Calculated properties

* amorphous InGaZnO4, O atom (bonded to 1 In, 2 Ga and 1 Zn; 2.47 Å from the defect) at an O vacancy holding one H (charge -1; as H on metal; the missing O was bonded to 1 In, 1 Ga and 1 Zn; nearest metals In at 1.5 Å, Ga at 1.6 Å, Ga at 2.6 Å, Ga at 3.5 Å and Ga at 3.6 Å): r2SCAN meta-GGA (remark: such values missed their lab check; a learned potential made the glass; the structure isn't a minimum in HSE06; metals trap two of the electrons, and in HSE06 such forms are almost never as stable as charge +1) ¹⁷O quadrupole coupling constant (C_Q) 1.81 MHz, quadrupole asymmetry parameter η 0.85